At the DFT (r2SCAN) level, the (010) surface of Ca2MgPAs (space group Cmc21) (7.9 Å film) shows a surface energy per unit area of 0.9 J m⁻².

According to WC, triclinic LiCl2 (100) (space group P-1) (17.5-Å-thick slab) (remark: doubtful: it includes the strain energy of another functional's geometry) has a surface energy per unit area of 0.1 J m⁻².